Computed values

crystal & symmetry & system & functional & remark & result \\
\hline
baddeleyite-type HfO2 & - & Ar_i, in the lowest form on its migration path & DFT-PBEsol & not checked against measurements & relaxation volume of the defect with charge 0 13.5 Å^3 \\
parallel-stacked bilayer WS2 along the AbA BcB → AbA CaC sliding path & - & under a vertical pressure of 8 GPa, sites lettered from the bottom, anions in capitals & rev-vdW-DF2 & not checked against measurements; sensitive to the choice of valence shells & barrier to relative in-plane translation of the layers 59.29 meV per unit cell; sliding energy barrier per unit area 6.812 meV/Å^2; maximum shear stress along the interlayer sliding path 1861 MPa \\
tetragonal (P42/nmc) ZrO2:Ga with Ga at a cation-site fraction of 6.25% and compensating V_O at an O-site fraction of 1.56% & - & clamped to the polar phase's (001) plane at -1% biaxial strain, in its own lowest orientation, one quasi-random Zr30Ga2O63 cell & HSE06 on r2SCAN+rVV10 geometries & not checked against measurements & computed Eg (counting any defect levels) 5.51 eV \\
wurtzite BeO & - & Zn_Be, charge -2, no free-carrier scattering, averaged over directions & PBEsol (partly with r2SCAN force constants) + T-matrix and Boltzmann transport & the same calculation in r2SCAN missed its lab check on dopants that give free carriers; the defect's scattering is probably a little low & lattice heat conductivity for 1 × 10¹⁷ defects per cubic centimetre at 300 K 369 W/m-K; κph (T = 300 K, n_def = 1 × 10¹⁸ cm⁻³) 357 W/m-K; phononic thermal conductivity at 300 K with 1 × 10¹⁹ defects per cubic centimetre 277 W/m-K; phonon thermal conductivity at 300 K and a defect density of 1 × 10²⁰ cm⁻³ 108 W/m-K; lattice thermal conductivity κL (300 K, 1e21 defects/cm³) 27.7 W/m-K \\
hexagonal NbSi2 & - & - & r2SCAN+SOC + Boltzmann transport & the same calculation in r2SCAN missed its lab check & a-axis electron mean free path at 295 K, ρλ/ρph 5.03 nm; λc at 295 K, electron mean free path from (ρλ)_c/ρph,c 9.46 nm; current-weighted electron mean free path along the a axis at 295 K 5.83 nm; current-weighted electron MFP along c at 295 K 12.3 nm \\
isolated neutral Rh–Lu diatomic system & - & lowest electronic state found, classical scattering by the repulsive part of the potential, by centre-of-mass energy & scalar-relativistic PBE0 & not checked against measurements & diffusion cross section at 100 eV 4.64 Å²; diffusion cross section at 300 eV 3.15 Å²; diffusion cross section at 1000 eV 1.89 Å²; diffusion cross section at 3000 eV 1.07 Å² \\
reduced-density amorphous InGaZnO4 (ρ = 5.24 g cm⁻³) & - & In atom (bonded to 5 O; to 4 O without the defect; 2.88 Å from the defect) at interstitial H (charge -1; as a hydroxyl; nearest metals Ga at 2.6 Å, In at 2.7 Å, In at 2.7 Å, In at 2.9 Å and Zn at 3.0 Å) & DFT-r2SCAN & such values missed their lab check, which had only other elements; a learned potential made the glass; metals trap two of the electrons, and in HSE06 such forms are almost never as stable as charge +1; includes a lasting rearrangement of the glass; the sign means little, as η is near 1 & C_Q(¹¹⁵In) 243 MHz; asymmetry parameter η of the electric field gradient tensor 0.99 \\
the gas-phase dissociation MoI5⁺ (rearranged) → MoI4⁺ + I & - & - & ωB97M-V//ωB97X-D3(BJ) & not checked against measurements; a ground state's spin is unsure & dissociation energy D_0 0.43 eV \\
SiH3I adsorbed on the NiSi (010) facet terminated by nickel and silicon (b axis shortest, c axis longest) & - & - & detailed balance with unit sticking on r2SCAN+rVV10//rev-vdW-DF2 & the same calculation in rev-vdW-DF2 missed its lab check on binding energies; some starts fell apart, so it may be short-lived & common logarithm of the desorption rate coefficient k_des in s⁻¹ at 200 °C 2.5; common logarithm of the desorption rate coefficient k_des in s⁻¹ at 300 °C 5.0; common logarithm of the desorption rate coefficient k_des in s⁻¹ at 400 °C 6.7 \\
Cl_O in amorphous Ga-Zn oxide (Ga:Zn = 2:1) & - & charge -1, as a chloride ion, with two electrons trapped near it, with Cl bonded to Ga at 2.34 Å, Ga at 2.56 Å, Zn at 2.60 Å & DFT-r2SCAN & a learned potential made the glass & maximum harmonic wavenumber ν̃_max of the defect atoms, host held fixed 278 cm^-1; Bader charge of that Cl -0.68 e \\
amorphous In-Ga-Zn oxide (In:Ga:Zn = 1:2:1) & - & O atom (bonded to 2 Ga and 1 Zn; 2.67 Å from the defect) at an O vacancy holding one H (charge +1; as H on metal; the missing O was bonded to 1 In, 2 Ga and 1 Zn; nearest metals Ga at 1.8 Å, In at 2.0 Å, Ga at 2.5 Å, Zn at 2.6 Å and Ga at 3.7 Å) & LAK on r2SCAN geometries & such values missed their lab check; a learned potential made the glass & ¹⁷O quadrupolar coupling constant C_Q 4.74 MHz \\
HCl(ads) on CO-precovered Rh(111) with a CO areal density of 7.9 × 10^14 cm⁻² & - & 1.01 nm² cell & rev-vdW-DF2 & this method missed its lab check on clean surfaces & adsorption energy E_ads (negative = bound) -0.25 eV; adsorption energy penalty vs. the clean surface (positive = weaker binding) 0.07 eV \\
gaseous SF & - & name: sulfur monofluoride & r2SCAN-D4//ωB97X-D3(BJ) & this method's mean absolute error is over its lab check's limit & adiabatic electron affinity (EA_a) 2.13 eV \\
interstitial C at the coincidence interface of tetragonal MoSi2(110) with N-terminated wurtzite AlN(000-1) & - & one solute atom per 0.71 nm², matched at 4:9 surface cells, rotated by 0.1°, AlN strained by -2.8% and -3.1% & DFT-r2SCAN & not checked against measurements; an idealized interface, with no sites tried inside the AlN & lowest segregation energy relative to an interstitial site in bulk MoSi2 (negative = favored) -3.69 eV \\
+2 charge state of a peroxide created by self-trapping of holes in a-In-Ga-O (In-to-Ga ratio of 2 to 1) & - & on atoms within a few Å of an O site at the top of the valence band, originally bonded to Ga at 1.86 Å, Ga at 1.87 Å, In at 2.15 Å & HISS & a learned potential made the glass; not checked against measurements, and a related check on crystals missed; one site in one model & transition level ε(2+/0) measured down from the CBM 1.72 eV; transition level ε(2+/0) measured from the VBM 1.75 eV \\
gas-phase dissociation MgH(NHMe)⁻ → Mg(NHMe)⁻ + H & - & - & ωB97M-V//ωB97X-D3(BJ) & not checked against measurements & dissociation energy D_0 2.04 eV \\
ScAl & #221 & F_i, most stable site, F next to 2 Al and 4 Sc & DFT-r2SCAN & - & smallest ħω of the three localized F modes in a rigid host lattice 20 meV; F LVM energy (middle of 3 modes, fixed host) 26 meV; highest of the three localised-mode energies of fluorine (frozen host) 26 meV \\
methyl-terminated OSG (SiCOH) with Me/Si ≈ 0.67 (Si27C18O45H54 cell) & - & one CH4 molecule, at one cell's bottleneck, centred 2.17 Å from the nearest atom of the undisturbed glass, closest contact H to H 2.23 Å, at the transition state & r2SCAN+rVV10 & the glass is a bond-switching model & net Bader charge on the molecule -0.01 e; longest intramolecular bond length 1.091 Å; maximum atomic displacement of the glass 1.28 Å; host strain energy 0.20 eV \\
TiBr4 + SiH2Cl2 → TiBr3Cl + SiH2BrCl (gas-phase ligand exchange) & - & - & CCSD(T)//ωB97X-D3(BJ) & not checked against measurements; its basis overbinds saddles with such heavy atoms, so the barrier is probably too low & activation enthalpy at 298 K relative to the separated reactants on the singlet surface 107.0 kJ mol⁻¹ \\
gaseous ZnEt(NHtBu) & - & name: (tert-butylamido)(ethyl)zinc & PBE0-D3(BJ)//ωB97X-D3(BJ) & not checked against measurements & vertical ionization energy 7.63 eV; AIE 7.42 eV \\
fluorine interstitial defect in amorphous In-Ga-Zn oxide of metal composition In:Ga:Zn = 1:4:1 & - & Fermi level at the conduction band minimum, against ½F2 & HSE06 (relaxed in HSE06) & a learned potential made the glass; not checked against measurements & standard deviation of the site-dependent formation energy for the charge state q = -1 0.32 eV \\
CaF2 & #225 & P_F & DFT-HSE06 & the host's gap may be too narrow & transition level ε(0/1−) measured from the VBM 6.03 eV; transition level ε(0/1−) measured down from the CBM 3.41 eV; transition level ε(1−/2−) measured from the VBM 7.22 eV; transition level ε(1−/2−) measured down from the CBM 2.22 eV \\
Al substituting for Hf paired with an O vacancy at the 180° domain wall on (110) in polar orthorhombic (Pca2₁) HfO2 & - & with the tetragonal pattern reversed and the polar layers in register, charge +1, defect at (0, 0, 0) and (0.25, -0.25, 0.25) of the non-polar parent's cell, 3-fold O site, one defect per 73 Å² of wall & PBEsol on r2SCAN+rVV10 geometries & not checked against measurements; uncorrected for its images' field, which can attract the wall & trapping energy of the defect at the domain wall, positive if attractive 0.736 eV; magnitude of the defect energy difference between the two domains 0.000 eV \\
AlCl3 on the clean TiO2-terminated tetragonal SrTiO3(001) surface & - & coverage 0.83 per nm², intact & r2SCAN+rVV10 & not checked against measurements; partly dissociated, with a bond stretched by over 18%; the real surface's reconstruction is left out; counts from the monomer, though the vapour can be largely dimers & adsorption energy (negative if bound) -4.03 eV \\
cuprite (Cu2O) & - & Ca_Cu & DD-RSH-CAM & spin-orbit coupling matters here, and is left out; a less sure level; this method missed its lab check & transition level ε(1+/0) measured from the VBM 1.83 eV; transition level ε(1+/0) measured down from the CBM 0.52 eV \\
bare W(110) versus amorphous Si3N4 with 4.3 NH2 and 4.3 NH per nm² & - & initial uptake of (tert-butylimido)tris(dimethylamido)tantalum after the inhibitor aniline (100 Pa; a full layer wherever it stays), precursor at 10 Pa & transition-state theory on rev-vdW-DF2//r2SCAN+rVV10 (no better than guessing on published processes) & this method missed its lab check on sticking probabilities; first steps on ideal surfaces, not a film's selectivity; one patch of a glass that a learned potential made; the slab has a lower form; this approach missed its lab check on selectivity; uptake on W(110) is rough & orders of magnitude by which uptake on W(110) is faster than on Si3N4 at 150 °C -1.1; orders of magnitude by which uptake on W(110) is faster than on Si3N4 at 250 °C -1.4; orders of magnitude by which uptake on W(110) is faster than on Si3N4 at 350 °C -1.5 \\
CdS & #186 & (0001) I2 intrinsic stacking fault, under 3% tensile strain along the plane's normal, counting the work against that constant stress & LDA on r2SCAN geometries & - & electron potential-energy step across the fault, towards the cation face -0.043 eV \\
SiO2 on the polar faces of 4H-SiC & - & Si atom (bonded to 4 C at 1.84 to 1.87 Å; bonded to the added C; 3.5 Å into the 4H-SiC from the interface at the C face (000-1) of 4H-SiC) at interstitial C (charge +2; 5.3 Å into the 4H-SiC from the interface at the C face (000-1) of 4H-SiC) in a stack & PBEsol ΔSCF on HSE06 geometries & atoms' shifts narrowly missed their lab check; one small model of the interface; the frozen core made Si's shifts 12% too large in test molecules & ΔEB(Si 2p) relative to the mean EB inside the 4H-SiC without the defect 1.03 eV; initial-state (IS) core-level shift ΔEIS of Si 2p, with the mean binding energy inside defect-free 4H-SiC taken as zero 1.09 eV; final-state shift ΔE_final(Si 2p) vs. the mean line inside defect-free 4H-SiC -0.06 eV \\
gas-phase reaction SnH3I → SnH2I + H & - & - & a collision-limit estimate on PBE0-D3(BJ) & not checked against measurements & maximum possible log10 k∞ at 200 °C, k∞ in s⁻¹ -15.1; maximum possible log10 k∞ at 300 °C, k∞ in s⁻¹ -9.5; maximum possible log10 k∞ at 400 °C, k∞ in s⁻¹ -5.5 \\
amorphous Al2O3 with 7.2×10¹⁴ OH/cm² & - & reaction [C2H5O]* + Mo(NtBu)2(NMe2)2 → NMe2* + [C2H5O]Mo(NtBu)2(NMe2) (Mo(NtBu)2(NMe2)2 = bis(tert-butylimido)bis(dimethylamido)molybdenum) at a full inhibitor layer of ethanol (bound by EtOH + OH* → C2H5O* + H2O; 5.4 per nm²), less one molecule per cell,, 1.11 nm² cell, gas at 10 Pa & transition-state theory on HSE06-D3(BJ)//r2SCAN+rVV10 & not checked against measurements; crowded by its periodic images; from a constrained structure, not a true saddle; one patch of a glass that a learned potential made; the constraint may raise the top; the slab has a lower form; with estimated vibrations & Arrhenius activation energy referenced to the adsorbed state at 250 °C 1.99 eV; log10(k/s⁻¹) from the adsorbed state at 250 °C -11.1 \\
Ga-Zn-O in the amorphous phase (Ga:Zn at. ratio 5:1) & - & Ga atom (neighbours O at 1.82, 1.85, 1.92, 1.98 and 2.20 Å; nearest metal Ga at 2.73 Å; 3.27 Å from the defect) at an O vacancy holding one H (charge 0; as H on metal; the missing O was bonded to 2 Ga and 2 Zn; nearest metals Zn at 1.8 Å, Ga at 1.9 Å, Zn at 2.2 Å, Ga at 2.3 Å and Ga at 3.2 Å) & LAK on r2SCAN geometries & not checked against measurements; a learned potential made the glass; the isotropic part lacks core polarization; this form is never the stable one in HSE06 & ⁶⁹Ga Fermi-contact hyperfine constant -47.8 MHz; ⁶⁹Ga principal HFCC (smallest in magnitude) -46.3 MHz; principal ⁶⁹Ga HFCC (middle in magnitude) -47.1 MHz; largest-magnitude principal component of the gallium-69 hyperfine interaction -50.2 MHz \\
gaseous MoCpF & - & name: (cyclopentadienyl)fluoromolybdenum & ωB97M-V//ωB97X-D3(BJ) & - & ground-state multiplicity 3 \\